Simulation summary

the gas-phase protolysis NiCl2 + HI → NiClI + HCl / PBE0-D3(BJ)//ωB97X-D3(BJ) (remark: the same calculation in ωB97M-V missed its lab check on activation energies; the saddle lies below the separated products) / TS enthalpy relative to isolated reactants (triplet surface, T = 298 K): -39.1 kJ/mol
gas-phase protolysis Cu(dmap)2 + (CH3)2NNH2 → Cu(CH3N(CH3)NH)(dmap) + Hdmap, Hdmap: 1-dimethylamino-2-propanol, dmap: 1-dimethylamino-2-propoxide / PW6B95-D3(BJ)//ωB97X-D3(BJ) (remark: the same calculation in ωB97M-V missed its lab check on activation energies; the saddle lies below the separated products) / enthalpic barrier at 298 K from infinitely separated reactants along the doublet reaction path: 20.3 kJ/mol
reaction of SiH2I2 with CH3CH2OH to form SiHI2OCH2CH3 and H2 in the gas phase / ωB97M-V//ωB97X-D3(BJ) (remark: this method missed its lab check on activation energies) / enthalpy of the singlet transition state relative to the separated reactants at 298 K: 106.6 kJ/mol
gas-phase ligand exchange SiH2I2 + SiH2I2 → SiHI3 + SiH3I / CCSD(T)//ωB97X-D3(BJ) (remark: not checked against measurements; its basis overbinds saddles with such heavy atoms, so the barrier is probably too low) / enthalpy of the singlet transition state relative to the separated reactants at 298 K: 170.0 kJ/mol
reaction of SiHI2OCH3 with CH3OH to form SiI2(OCH3)2 and H2 in the gas phase / PBE0-D3(BJ)//ωB97X-D3(BJ) (remark: the same calculation in ωB97M-V missed its lab check on activation energies) / enthalpy of the singlet transition state relative to the separated reactants at 298 K: 98.6 kJ/mol
gas-phase protolysis TaH3Cp2 + CH3C(O)OH → TaH2(CH3C(O)O)Cp2 + H2 / PW6B95-D3(BJ)//ωB97X-D3(BJ) (remark: the same calculation in ωB97M-V missed its lab check on activation energies; part of the path wasn't followed, so the barrier may be higher) / enthalpy of the singlet transition state relative to the separated reactants at 298 K: 79.4 kJ/mol
oxidative addition Pt(CH3)2(CO)2(g) + SiH2Cl2(g) → PtH(SiHCl2)(CH3)2(CO)2(g) / ωB97M-V//ωB97X-D3(BJ) (remark: this method missed its lab check on activation energies) / enthalpy of the singlet transition state relative to the separated reactants at 298 K: 72.8 kJ/mol
abstraction reaction SiCl(CH3)3 + OH → SiCl(CH2)(CH3)2 + H2O in the gas phase / ωB97M-V//ωB97X-D3(BJ) (remark: this method missed its lab check on activation energies) / enthalpic barrier at 298 K from infinitely separated reactants along the doublet reaction path: 0.1 kJ/mol
gas-phase formation of SiH4 and AlH2I from SiH3I and AlH3 via ligand exchange / PW6B95-D3(BJ)//ωB97X-D3(BJ) (remark: not checked against measurements) / enthalpy of the singlet transition state relative to the separated reactants at 298 K: -5.0 kJ/mol
gas-phase ligand exchange Ti(N(CH3)2)3Cp + AlCl3 → Ti(N(CH3)2)2CpCl + Al(N(CH3)2)Cl2 / PBE0-D3(BJ)//ωB97X-D3(BJ) (remark: not checked against measurements; the saddle lies below the separated products) / enthalpy of the singlet transition state relative to the separated reactants at 298 K: -129.0 kJ/mol
the gas-phase abstraction Co(acac)2 + O → Co(CH3C(O)CHC(CH2)O)(acac) + OH, acac: acetylacetonate / PW6B95-D3(BJ)//ωB97X-D3(BJ) (remark: the same calculation in ωB97M-V missed its lab check on activation energies) / activation enthalpy at 298 K (from separated reactants, sextet path): 7.7 kJ/mol
gas-phase abstraction Mo(PhEt)2 + CH3 → Mo(cyclo[C(CH2CH2)CHCHCHCHCH])(PhEt) + CH4, PhEt: ethylbenzene / r2SCAN-D4//ωB97X-D3(BJ) (remark: the same calculation in ωB97M-V missed its lab check on activation energies) / enthalpic barrier at 298 K from infinitely separated reactants along the doublet reaction path: 38.0 kJ/mol
the gas-phase protolysis Ti(CH3CH(CH3)O)4 + HCOOH → Ti(CH3CH(CH3)O)3(HCOO) + CH3CH(CH3)OH / ωB97M-V//ωB97X-D3(BJ) (remark: this method missed its lab check on activation energies; the saddle lies below the separated products) / enthalpy of the singlet transition state relative to the separated reactants at 298 K: -69.2 kJ/mol
the gas-phase abstraction Pt(CH3)2(cod) + O → Pt(CH2)(CH3)(cod) + OH, cod: 1,5-cyclooctadiene / ωB97M-V//ωB97X-D3(BJ) (remark: this method missed its lab check on activation energies) / TS enthalpy relative to isolated reactants (triplet surface, T = 298 K): -5.2 kJ/mol
reaction of AlCl2F with HF to form AlClF2 and HCl in the gas phase / PBE0-D3(BJ)//ωB97X-D3(BJ) (remark: the same calculation in ωB97M-V missed its lab check on activation energies; the saddle lies below the separated products) / enthalpy of the singlet transition state relative to the separated reactants at 298 K: -49.9 kJ/mol
gas-phase formation of HfH2F2 and SiH3F from HfHF3 and SiH4 via ligand exchange / CCSD(T)//ωB97X-D3(BJ) (remark: not checked against measurements; the saddle lies below the separated products; its basis overbinds saddles with such heavy atoms, so the barrier is probably too low) / enthalpy of the singlet transition state relative to the separated reactants at 298 K: 96.3 kJ/mol
the gas-phase protolysis BBr3 + CH3CH2OH → BBr2OCH2CH3 + HBr / r2SCAN-D4//ωB97X-D3(BJ) (remark: the same calculation in ωB97M-V missed its lab check on activation energies) / enthalpy of the singlet transition state relative to the separated reactants at 298 K: -9.0 kJ/mol
reaction of GeClF3 with HF to form GeF4 and HCl in the gas phase / ωB97M-V//ωB97X-D3(BJ) (remark: this method missed its lab check on activation energies) / enthalpy of the singlet transition state relative to the separated reactants at 298 K: 88.6 kJ/mol
protonolysis reaction RhCl3 + CH3C(O)OH → Rh(CH3C(O)O)Cl2 + HCl in the gas phase / PBE0-D3(BJ)//ωB97X-D3(BJ) (remark: the same calculation in ωB97M-V missed its lab check on activation energies; a ground state's spin is unsure) / TS enthalpy relative to isolated reactants (triplet surface, T = 298 K): -34.1 kJ/mol
reaction of TiI4 with CH3SH to form Ti(CH3S)I3 and HI in the gas phase / CCSD(T)//ωB97X-D3(BJ) (remark: the same calculation in ωB97M-V missed its lab check on activation energies; its basis overbinds saddles with such heavy atoms, so the barrier is probably too low) / enthalpy of the singlet transition state relative to the separated reactants at 298 K: 76.1 kJ/mol
reaction of MoO2(OH)Cl with H2O to form MoO2(OH)2 and HCl in the gas phase / r2SCAN-D4//ωB97X-D3(BJ) (remark: the same calculation in ωB97M-V missed its lab check on activation energies) / enthalpy of the singlet transition state relative to the separated reactants at 298 K: 29.5 kJ/mol
reaction of Al(CH3O)(CH3)2 with CH3OH to form Al(CH3O)2(CH3) and CH4 in the gas phase / PW6B95-D3(BJ)//ωB97X-D3(BJ) (remark: the same calculation in ωB97M-V missed its lab check on activation energies) / enthalpy of the singlet transition state relative to the separated reactants at 298 K: -13.4 kJ/mol
reaction of Ta(CH3)3Cl2 with PH3 to form Ta(CH3)3(PH2)Cl and HCl in the gas phase / PW6B95-D3(BJ)//ωB97X-D3(BJ) (remark: the same calculation in ωB97M-V missed its lab check on activation energies; the saddle lies below the separated products) / enthalpy of the singlet transition state relative to the separated reactants at 298 K: 134.7 kJ/mol
gas-phase protolysis Rh(EtCp)(cod) + HCOOH → Rh(HCOO)(cod) + EtCpH, EtCpH: 1-ethylcyclopentadiene, cod: 1,5-cyclooctadiene / PBE0-D3(BJ)//ωB97X-D3(BJ) (remark: the same calculation in ωB97M-V missed its lab check on activation energies; part of the path wasn't followed, so the barrier may be higher) / enthalpy of the singlet transition state relative to the separated reactants at 298 K: 92.4 kJ/mol
reaction of SiHI2NH2 with NH3 to form SiI2(NH2)2 and H2 in the gas phase / r2SCAN-D4//ωB97X-D3(BJ) (remark: the same calculation in ωB97M-V missed its lab check on activation energies) / enthalpy of the singlet transition state relative to the separated reactants at 298 K: 108.6 kJ/mol
gas-phase reaction HfCp2Cl2 + cyclo[NHSiH2NHSiH2] → Hf(NHSiH2NHSiH2(cyclo[CHCHCHCHCH]))CpCl2, second reactant: a molecular model of a silazane ring of two Si; surface modeled: silicon nitride / ωB97M-V//ωB97X-D3(BJ) (remark: not checked against measurements; another of the model's groups binds in the highest saddle, which may lie too low; a structure keeps a stray imaginary mode; part of the path wasn't followed, so the barrier may be higher) / enthalpy of the singlet transition state relative to the separated reactants at 298 K: 76.9 kJ/mol
gas-phase formation of Nb(C2H5)(CH3)2Cl2 and Zn(C2H5)(CH3) from Nb(CH3)3Cl2 and Zn(C2H5)2 via ligand exchange / PBE0-D3(BJ)//ωB97X-D3(BJ) (remark: not checked against measurements; a lower saddle may exist) / enthalpy of the singlet transition state relative to the separated reactants at 298 K: 18.2 kJ/mol
reaction of ReF6 with HCl to form ReClF5 and HF in the gas phase / ωB97M-V//ωB97X-D3(BJ) (remark: this method missed its lab check on activation energies; strong spin-orbit coupling is left out) / enthalpic barrier at 298 K from infinitely separated reactants along the doublet reaction path: 95.6 kJ/mol
the gas-phase protolysis MoCp2Cl2 + HCOOH → Mo(HCOO)Cp2Cl + HCl / ωB97M-V//ωB97X-D3(BJ) (remark: this method missed its lab check on activation energies; spin-contaminated) / enthalpy of the singlet transition state relative to the separated reactants at 298 K: 77.3 kJ/mol
reaction of Al(CH3)ClF with HF to form AlClF2 and CH4 in the gas phase / PW6B95-D3(BJ)//ωB97X-D3(BJ) (remark: the same calculation in ωB97M-V missed its lab check on activation energies) / enthalpy of the singlet transition state relative to the separated reactants at 298 K: -20.3 kJ/mol
the gas-phase abstraction Rh(C2H4)2(acac) + F → Rh(CH3C(O)CHC(CH2)O)(C2H4)2 + HF, acac: acetylacetonate / r2SCAN-D4//ωB97X-D3(BJ) (remark: the same calculation in ωB97M-V missed its lab check on activation energies) / enthalpic barrier at 298 K from infinitely separated reactants along the doublet reaction path: -147.4 kJ/mol
gas-phase conversion of WBr5 to W(SiHCl2)Br4 via silylation by SiH2Cl2 with release of HBr / ωB97M-V//ωB97X-D3(BJ) (remark: not checked against measurements; strong spin-orbit coupling is left out) / enthalpic barrier at 298 K from infinitely separated reactants along the doublet reaction path: 108.3 kJ/mol